Q: What does r²SCAN give for ZrTiVN3 [P3m1] (+2.4% biaxial strain in the (0001) plane) (remark: doubtful)?
A: The shortest distance from N to its first shell of neighbours is 2.117 Å.

Q: What does RPA@r2SCAN give for hexagonal magnesium gold boride MgAuB4 [P6/mmm, No. 191]?
A: The formation energy is 0.2 eV per atom.

Task: estimate the PET-MAD-S 1.6 (machine-learned potential) result for orthorhombic Cu2CdGeS4 [Aem2, No. 39].
Answer: transverse speed of sound in a polycrystal 2.398 km/s and elastic Debye temperature 295.9 K

Task: estimate the GW (G₀W₀@PBE) result for hexagonal ordered InSe0.5S0.5 [P-6m2, No. 187] ((0001)-plane biaxial strain: +1%).
Answer: calculated smallest direct gap 0.987 eV

Task: estimate the r²SCAN result for cubic cesium copper rhodium fluoride Cs2CuRhF6 [Fm-3m, No. 225] (remark: doubtful).
Answer: hole mass (harmonic mean over directions) 1.227 m_e

Task: estimate the GGA-PBEsol result for tetragonal Co-Ni-Zn compound CoNi2Zn [P4/mmm, No. 123].
Answer: elastic constant C12 176.6 GPa, elastic constant C13 170.2 GPa, elastic constant C33 254.7 GPa, elastic constant C44 106.5 GPa, largest spin moment on one atom 1.500 μB and orbital moment of the most magnetic element 0.112 μB

Q: What does evGW0@r2SCAN give for triclinic C15H26O3S [P1, No. 1] (at 0.5 gigapascals)?
A: The calculated band gap is 7.3 eV.

Q: What does r²SCAN give for monoclinic magnesium scandium hafnium nitride MgSc2HfN4 [P2/m, No. 10]?
A: The lattice constant a is 5.463 Å, the lattice constant b is 3.181 Å, the lattice constant c is 5.479 Å, the density is 6.434 g/cm³, the mean distance to the nearest neighbour is 2.218 Å and the β of the conventional cell is 109.1 °.

Q: What does GGA-PBEsol give for monoclinic Co-Pt-Cu compound Co2Pt2Cu3 [C2/m, No. 12]?
A: The density of states within about 0.2 eV of the Fermi level is 0.994 states/eV per atom, the spin polarisation near the Fermi level is -60.35 % and the largest spin moment on one atom is 1.690 μB.

Task: estimate the GGA-PBEsol result for hexagonal K3Bi [P6_3/mmc, No. 194] (at 4 gigapascals).
Answer: change in volume -19.48 %

Q: What does rSCAN give for the zinc oxide ZnO?
A: The calculated band gap is 1.2 eV.
When it is measured, the band gap is 3.2 eV (wurtzite).

Q: What does GGA-PBEsol give for tetragonal Sc-Ni-In compound ScNi5In2 [I4/mmm, No. 139]?
A: The calculated band gap is 0.0 eV.